DFT results

Q: What does PBEsol give for pseudomorphic Pt/Rh(100) (remark: the same calculation in r2SCAN+rVV10 missed its lab check on wetting; the program warned about an electronic state)?
A: The Eb per atom at 1 ML vs. free atoms (positive = bound) is 6.79 eV.

Task: estimate the HSE06 on r2SCAN geometries result for SiGe (F-43m) with Ga on 3.12% of the Si sites (7.3×10²⁰ cm⁻³) (ordered alloy, periodic array of neutral dopants, at the undoped r2SCAN lattice, no spin-orbit coupling) (remark: not checked against measurements).
Answer: Fermi level position below the valence band maximum 0.287 eV and height of the conduction-band minimum (CBM) above the Fermi energy 1.297 eV

Task: estimate the LAK on r2SCAN geometries result for a Zn atom (bonded to 4 O at 1.93 to 2.00 Å) in amorphous Ga-Zn oxide (Ga:Zn = 2:1) (defect-free, quenched sample 1) (remark: such values missed their lab check; a learned potential made the glass).
Answer: QCC C_Q for Zn-67 -10.1 MHz

Q: What does r2SCAN with HSE06 band edges give for the point defect Si(Zr) in HfZrO4 [P-1] (ordered alloy) (remark: the carriers may be the host's own; a charge may not be stable; a further charge may be stable)?
A: The maximum stable charge state, q_max is 4 e.

Q: What does LDA give for tetragonal (P42/nmc) ZrO2 with Sr on 3.12% of the cation sites and compensating vacancies on 1.56% of the O sites (clamped to the polar phase's (001) plane at -2% biaxial strain, in its own lowest orientation, one quasi-random Zr31SrO63 cell) (remark: not checked against measurements)?
A: The minimum pseudocubic lattice parameter is 4.921 Å, the intermediate edge length of the pseudocubic cell is 5.118 Å and the length of the longest pseudocubic cell edge is 5.135 Å.

Task: estimate the HSE06 on r2SCAN geometries result for 1/2[1-10](111) slip in Si [Fd-3m] (shuffle plane, 3% tension along the slip-plane normal, work done against that constant stress included) (remark: not checked against measurements).
Answer: γus (normal and lateral relaxation) 1893 mJ/m²

Q: What does PBE0-D3(BJ)/SMD//B3LYP-D4 with no outer waters give for the aqueous half-reaction [SeO4]²⁻ + 2 H⁺ + 2 e⁻ ⇌ [SeO3]²⁻ + H2O (remark: the same calculation in ωB97M-V/SMD missed its lab check; the method's mean absolute error on like measurements is 0.38 V)?
A: The standard potential E° vs. SHE is 0.58 V.

Task: estimate the transition-state theory on r2SCAN+rVV10 result for MoCl5 adsorbed on a full inhibitor layer of butanethiol (bound by BuSH + OH* → C4H9S* + H2O; 5.7 per nm²) on wurtzite CoO(0001) with 5.7 bridging OH per nm² (a model of native cobalt oxide) (lateral cell area 1.40 nm², under 10 Pa of gas) (remark: not checked against measurements; with estimated vibrations).
Answer: common logarithm of the fraction of sites occupied by the intact molecule at equilibrium at 400 °C, disregarding reactions -8.0

Task: estimate the PW6B95-D3(BJ)//ωB97X-D3(BJ) result for the reaction Rh(acac) + SiH2Cl2 → Rh(SiH2Cl)(acac)Cl in the gas phase (acac: acetylacetonate) (remark: the same calculation in ωB97M-V missed its lab check on transition metals' reaction enthalpies; a ground state's spin is unsure).
Answer: enthalpy change of the reaction at 298 K -156.0 kJ mol⁻¹

Task: estimate the r2SCAN+rVV10 result for substitutional defect Ti_Mo in an unsupported 2H-MoSe2 sheet one monolayer thick (remark: a lower bound, as the guest's own compounds aren't counted; not checked against measurements).
Answer: E_form (neutral, Mo-rich, hcp Ti reservoir) -0.44 eV and E_form (neutral, Se-rich, hcp Ti reservoir) -2.48 eV

Q: What does HSE06 give for the point defect C(i) in hexagonal CdS (remark: a lower state may be missing; a charge may not be stable; a further charge may be stable; this method missed its lab check)?
A: The maximum stable charge state, q_max is 4 e.

Q: What does r2SCAN+rVV10 give for a parallel bilayer of MgCl2 on H-MoTe2 in AbA CaB stacking (stacking listed bottom to top, anions in uppercase, layers strained to a common in-plane lattice constant) (remark: not checked against measurements)?
A: The energy with respect to AbA BcA stacking is 7.27 meV per unit cell, the spacing of the atomic planes bounding the van der Waals gap is 3.506 Å, the electrostatic potential jump from the vacuum below to the vacuum above is 161.8 mV, the interlayer shear mode (SM) frequency for rigid layers is 14.1 1/cm, the layer-breathing mode (LBM) frequency for rigid layers is 32.7 1/cm and the net number of electrons transferred per unit area from the lower layer to the upper layer is -3.65 ×10¹² cm⁻².